First-principles data

[r2SCAN+rVV10] non-crystalline SiO2 with 4.1 surface OH groups per square nanometer, reaction O-[C4H12NSi]* + Ta(NMe2)5 → O-Ta(NMe2)4* + [C4H12NSi]NMe2 (Ta(NMe2)5 = pentakis(dimethylamido)tantalum) at a full inhibitor layer of bis(dimethylamino)dimethylsilane (bound by SiMe2(NMe2)2 + H* → SiC4H12N* + C2H7N; 2.1 per nm²), 1.45 nm² supercell (remark: an unconfirmed saddle; one patch of a glass that a learned potential made; the slab has a lower form): reacting Si-N distance at the transition state = 2.60 Å, reacting Ta-O distance at the transition state = 3.68 Å, reacting Si-O distance at the transition state = 1.85 Å, reacting Ta-N distance at the transition state = 2.23 Å